Computed values

Calculations on a pair of neutral Cr and Pt atoms in vacuum (for the lowest-energy unrestricted determinant found) with scalar-relativistic r2SCAN yield an expectation value of S² (0.7 Å apart) of 6.03, an expectation value of S² (0.8 Å apart) of 6.03, an expectation value of S² (0.9 Å apart) of 6.03, an expectation value of S² (1 Å apart) of 6.04, an expectation value of S² (1.1 Å apart) of 6.04 and an expectation value of S² (1.2 Å apart) of 6.01.

Calculations on a pair of neutral Cl and Re atoms in vacuum (for the lowest-energy unrestricted determinant found) with scalar-relativistic r2SCAN yield an expectation value of S² (0.7 Å apart) of 2.01, an expectation value of S² (0.8 Å apart) of 2.01, an expectation value of S² (0.9 Å apart) of 2.02, an expectation value of S² (1 Å apart) of 2.01, an expectation value of S² (1.1 Å apart) of 0.00 and an expectation value of S² (1.2 Å apart) of 0.00.

With scalar-relativistic r2SCAN, we obtain for a pair of neutral Na and Zn atoms in vacuum (for the lowest-energy unrestricted determinant found) an expectation value of S² (2.8 Å apart) of 0.76.

With scalar-relativistic r2SCAN, we obtain for a pair of neutral La and Tl atoms in vacuum (for the lowest-energy unrestricted determinant found) an expectation value of S² (0.4 Å apart) of 0.00, an expectation value of S² (0.45 Å apart) of 0.00, an expectation value of S² (0.5 Å apart) of 0.00, an expectation value of S² (0.6 Å apart) of 0.00, an expectation value of S² (0.7 Å apart) of 6.01 and an expectation value of S² (0.8 Å apart) of 0.00.

With scalar-relativistic r2SCAN, we obtain for a pair of neutral Al and As atoms in vacuum (for the lowest-energy unrestricted determinant found) an expectation value of S² (1.8 Å apart) of 0.00, an expectation value of S² (2 Å apart) of 2.01 and an expectation value of S² (2.2 Å apart) of 2.01.

With scalar-relativistic r2SCAN, we obtain for an isolated pair of neutral Cl and Os atoms (lowest electronic state found, spin-unrestricted) an expectation value of S² (0.7 Å apart) of 0.75, an expectation value of S² (0.8 Å apart) of 0.75, an expectation value of S² (0.9 Å apart) of 3.76, an expectation value of S² (1 Å apart) of 3.76, an expectation value of S² (1.1 Å apart) of 0.76 and an expectation value of S² (1.2 Å apart) of 0.76.

Calculations on a pair of neutral Al and Pt atoms in vacuum (for the lowest-energy unrestricted determinant found) with scalar-relativistic r2SCAN yield an expectation value of S² (2 Å apart) of 0.77.

With scalar-relativistic r2SCAN, we obtain for a pair of neutral In and Te atoms in vacuum (for the lowest-energy unrestricted determinant found) an expectation value of S² (0.35 Å apart) of 0.76, an expectation value of S² (0.4 Å apart) of 0.76, an expectation value of S² (0.45 Å apart) of 0.75, an expectation value of S² (0.5 Å apart) of 0.75, an expectation value of S² (0.6 Å apart) of 3.76 and an expectation value of S² (0.7 Å apart) of 3.76.

With scalar-relativistic r2SCAN, we obtain for a pair of neutral K and Zr atoms in vacuum (for the lowest-energy unrestricted determinant found) an expectation value of S² (1.2 Å apart) of 8.76, an expectation value of S² (1.3 Å apart) of 3.76, an expectation value of S² (1.4 Å apart) of 3.87, an expectation value of S² (1.5 Å apart) of 3.77, an expectation value of S² (1.6 Å apart) of 3.77 and an expectation value of S² (1.8 Å apart) of 3.78.

With scalar-relativistic r2SCAN, we obtain for a pair of neutral F and K atoms in vacuum (for the lowest-energy unrestricted determinant found) an expectation value of S² (0.9 Å apart) of 0.00, an expectation value of S² (1 Å apart) of 0.00, an expectation value of S² (1.1 Å apart) of 0.00, an expectation value of S² (1.2 Å apart) of 0.00, an expectation value of S² (1.3 Å apart) of 0.00 and an expectation value of S² (1.4 Å apart) of 0.00.

With scalar-relativistic r2SCAN, we obtain for an isolated pair of neutral Li and Hf atoms (lowest electronic state found, spin-unrestricted) an expectation value of S² (0.125 Å apart) of 8.76, an expectation value of S² (0.15 Å apart) of 8.76, an expectation value of S² (0.2 Å apart) of 8.76, an expectation value of S² (0.25 Å apart) of 8.76, an expectation value of S² (0.3 Å apart) of 8.76 and an expectation value of S² (0.35 Å apart) of 3.77.

With scalar-relativistic r2SCAN, we obtain for a pair of neutral In and Ta atoms in vacuum (for the lowest-energy unrestricted determinant found) an expectation value of S² (0.4 Å apart) of 3.03, an expectation value of S² (0.45 Å apart) of 2.03, an expectation value of S² (0.5 Å apart) of 2.01, an expectation value of S² (0.6 Å apart) of 2.02, an expectation value of S² (0.7 Å apart) of 2.02 and an expectation value of S² (0.8 Å apart) of 2.02.

Calculations on an isolated pair of neutral Li and Pt atoms (lowest electronic state found, spin-unrestricted) with scalar-relativistic r2SCAN yield an expectation value of S² (0.9 Å apart) of 0.75, an expectation value of S² (1 Å apart) of 0.75, an expectation value of S² (1.1 Å apart) of 0.76, an expectation value of S² (1.2 Å apart) of 0.76, an expectation value of S² (1.3 Å apart) of 0.75 and an expectation value of S² (1.4 Å apart) of 0.75.

Calculations on a pair of neutral Mn and Lu atoms in vacuum (for the lowest-energy unrestricted determinant found) with scalar-relativistic r2SCAN yield an expectation value of S² (2.2 Å apart) of 6.66.

Calculations on an isolated pair of neutral N and Cu atoms (lowest electronic state found, spin-unrestricted) with scalar-relativistic r2SCAN yield an expectation value of S² (0.4 Å apart) of 2.01, an expectation value of S² (0.45 Å apart) of 2.03, an expectation value of S² (0.5 Å apart) of 2.02, an expectation value of S² (0.6 Å apart) of 2.02, an expectation value of S² (0.7 Å apart) of 2.01 and an expectation value of S² (0.8 Å apart) of 2.01.

With scalar-relativistic r2SCAN, we obtain for a pair of neutral Na and Os atoms in vacuum (for the lowest-energy unrestricted determinant found) an expectation value of S² (0.6 Å apart) of 3.76, an expectation value of S² (0.7 Å apart) of 3.76, an expectation value of S² (0.8 Å apart) of 3.76, an expectation value of S² (0.9 Å apart) of 3.77, an expectation value of S² (1 Å apart) of 0.93 and an expectation value of S² (1.1 Å apart) of 0.76.

With scalar-relativistic r2SCAN, we obtain for an isolated pair of neutral Be and Ba atoms (lowest electronic state found, spin-unrestricted) an expectation value of S² (0.125 Å apart) of 2.05, an expectation value of S² (0.15 Å apart) of 2.01, an expectation value of S² (0.2 Å apart) of 0.00, an expectation value of S² (0.25 Å apart) of 0.00, an expectation value of S² (0.3 Å apart) of 2.00 and an expectation value of S² (0.35 Å apart) of 2.01.

With scalar-relativistic r2SCAN, we obtain for an isolated pair of neutral Ni and Mo atoms (lowest electronic state found, spin-unrestricted) an expectation value of S² (0.25 Å apart) of 2.00, an expectation value of S² (0.3 Å apart) of 0.00, an expectation value of S² (0.35 Å apart) of 2.00, an expectation value of S² (0.4 Å apart) of 2.01, an expectation value of S² (0.45 Å apart) of 2.02 and an expectation value of S² (0.5 Å apart) of 2.02.

With scalar-relativistic r2SCAN, we obtain for a pair of neutral F and I atoms in vacuum (for the lowest-energy unrestricted determinant found) an expectation value of S² (1.8 Å apart) of 0.00.

With scalar-relativistic r2SCAN, we obtain for a pair of neutral Ir and Pb atoms in vacuum (for the lowest-energy unrestricted determinant found) an expectation value of S² (0.45 Å apart) of 1.75, an expectation value of S² (0.5 Å apart) of 0.75, an expectation value of S² (0.6 Å apart) of 0.76, an expectation value of S² (0.7 Å apart) of 0.76, an expectation value of S² (0.8 Å apart) of 0.76 and an expectation value of S² (0.9 Å apart) of 0.76.

With scalar-relativistic r2SCAN, we obtain for a pair of neutral Ni and Rb atoms in vacuum (for the lowest-energy unrestricted determinant found) an expectation value of S² (2 Å apart) of 0.76, an expectation value of S² (2.2 Å apart) of 0.76 and an expectation value of S² (2.4 Å apart) of 0.77.

With scalar-relativistic r2SCAN, we obtain for a pair of neutral Ti and Rb atoms in vacuum (for the lowest-energy unrestricted determinant found) an expectation value of S² (0.25 Å apart) of 0.76, an expectation value of S² (0.3 Å apart) of 3.75, an expectation value of S² (0.35 Å apart) of 1.44, an expectation value of S² (0.4 Å apart) of 0.78, an expectation value of S² (0.45 Å apart) of 0.77 and an expectation value of S² (0.5 Å apart) of 0.77.

With scalar-relativistic r2SCAN, we obtain for a pair of neutral Nb and Ba atoms in vacuum (for the lowest-energy unrestricted determinant found) an expectation value of S² (2.4 Å apart) of 9.04 and an expectation value of S² (2.6 Å apart) of 9.26.

With scalar-relativistic r2SCAN, we obtain for an isolated pair of neutral S and Rh atoms (lowest electronic state found, spin-unrestricted) an expectation value of S² (2 Å apart) of 3.76.

With scalar-relativistic r2SCAN, we obtain for a pair of neutral Mg and Zr atoms in vacuum (for the lowest-energy unrestricted determinant found) an expectation value of S² (0.2 Å apart) of 2.00, an expectation value of S² (0.25 Å apart) of 2.00, an expectation value of S² (0.3 Å apart) of 2.00, an expectation value of S² (0.35 Å apart) of 2.00, an expectation value of S² (0.4 Å apart) of 2.01 and an expectation value of S² (0.45 Å apart) of 2.01.

Calculations on a pair of neutral Ni and Sr atoms in vacuum (for the lowest-energy unrestricted determinant found) with scalar-relativistic r2SCAN yield an expectation value of S² (0.6 Å apart) of 2.06, an expectation value of S² (0.7 Å apart) of 0.00, an expectation value of S² (0.8 Å apart) of 0.00, an expectation value of S² (0.9 Å apart) of 0.00, an expectation value of S² (1 Å apart) of 0.00 and an expectation value of S² (1.1 Å apart) of 0.00.

Calculations on an isolated pair of neutral Rb and Ru atoms (lowest electronic state found, spin-unrestricted) with scalar-relativistic r2SCAN yield an expectation value of S² (2.2 Å apart) of 3.76, an expectation value of S² (2.4 Å apart) of 3.75 and an expectation value of S² (2.6 Å apart) of 3.82.

Calculations on an isolated pair of neutral Nb and Hg atoms (lowest electronic state found, spin-unrestricted) with scalar-relativistic r2SCAN yield an expectation value of S² (0.35 Å apart) of 0.75, an expectation value of S² (0.4 Å apart) of 1.76, an expectation value of S² (0.45 Å apart) of 3.76, an expectation value of S² (0.5 Å apart) of 3.75, an expectation value of S² (0.6 Å apart) of 3.76 and an expectation value of S² (0.7 Å apart) of 3.77.

Calculations on an isolated pair of neutral Ge and W atoms (lowest electronic state found, spin-unrestricted) with scalar-relativistic r2SCAN yield an expectation value of S² (0.35 Å apart) of 0.00, an expectation value of S² (0.4 Å apart) of 0.00, an expectation value of S² (0.45 Å apart) of 0.00, an expectation value of S² (0.5 Å apart) of 0.00, an expectation value of S² (0.6 Å apart) of 0.00 and an expectation value of S² (0.7 Å apart) of 0.00.

With scalar-relativistic r2SCAN, we obtain for an isolated pair of neutral Kr and Rb atoms (lowest electronic state found, spin-unrestricted) an expectation value of S² (3.5 Å apart) of 0.75 and an expectation value of S² (3.75 Å apart) of 0.75.

Calculations on a pair of neutral Cl and Sr atoms in vacuum (for the lowest-energy unrestricted determinant found) with scalar-relativistic r2SCAN yield an expectation value of S² (1.1 Å apart) of 3.75, an expectation value of S² (1.2 Å apart) of 0.78, an expectation value of S² (1.3 Å apart) of 0.76, an expectation value of S² (1.4 Å apart) of 0.76, an expectation value of S² (1.5 Å apart) of 0.75 and an expectation value of S² (1.6 Å apart) of 0.75.

Calculations on an isolated pair of neutral C and Cs atoms (lowest electronic state found, spin-unrestricted) with scalar-relativistic r2SCAN yield an expectation value of S² (1 Å apart) of 0.76, an expectation value of S² (1.1 Å apart) of 0.76, an expectation value of S² (1.2 Å apart) of 0.76, an expectation value of S² (1.3 Å apart) of 0.76, an expectation value of S² (1.4 Å apart) of 0.76 and an expectation value of S² (1.5 Å apart) of 0.76.